DFT results

crystal, symmetry, functional, formation energy from the elements [eV atom⁻¹]
monoclinic CaMgSn2Se4, P2/m, r2SCAN+rVV10, -1.10
tetragonal Pd7AuTe2, I4/mmm, r²SCAN, -0.20
LiNbPt6, P4/mmm, r²SCAN, -0.63
tetragonal CaCoGe3, I4mm, r²SCAN, -0.35
tetragonal Ba2Ir3PdSn4, P-4m2, r²SCAN, -0.55
Gd2SnH2, I4/mmm, r²SCAN, -0.79
monoclinic K2Ce2VS6, C2/m, r2SCAN+rVV10, -1.78
orthorhombic V3CrFe2, Cmmm, r²SCAN, -0.07
triclinic PdTcO5, P1, r2SCAN+rVV10, -0.98
monoclinic Na3PuBr7, Cm, r2SCAN+rVV10, -1.63
tetragonal Ba2RhPt3In4, P-4m2, r²SCAN, -0.73
monoclinic Cs4P2S9, C2/c, r2SCAN+rVV10, -0.97
Mg30CrTiO32, P4/mmm, r2SCAN+U, -2.97
tetragonal Nb2WMo, P4/mmm, r²SCAN, -0.08
CsNaZnI4, P21/m, r2SCAN+rVV10, -1.23
rhombohedral Ti2CSb, R-3m, r²SCAN, -0.73
Sr4CaF10, I4/m, r²SCAN, -4.23
tetragonal Fr2ZnF5, P4/mmm, r²SCAN, -2.50
orthorhombic Ti4Sb, Imma, r²SCAN, -0.29
monoclinic Ti2Mo6Al, C2/m, r²SCAN, -0.13
tetragonal VIr2Pt, P4/mmm, r²SCAN, -0.49
triclinic AgH2As3O9, P-1, r²SCAN, -1.11
SrAu5, R32, r²SCAN, -0.31
orthorhombic NbCoNi, Cmcm, r²SCAN, -0.12
monoclinic Rb2MoI2Br4, C2/m, r2SCAN+U+rVV10, -1.19
ScCu2Al2, I4/mmm, r²SCAN, -0.35
hexagonal CaGaSn, P63/mmc, r²SCAN, -0.59
tetragonal Sc4Ir3Ga, P4/mmm, r²SCAN, -0.98
monoclinic La4GaSe2S, P2/m, r2SCAN+rVV10, -1.90
tetragonal Ag2AuSiSe4, I-42m, r2SCAN+rVV10, -0.17
YNbAsO, P4/nmm, r²SCAN, -2.12
RbNaHfTe3, C2/c, r2SCAN+rVV10, -1.09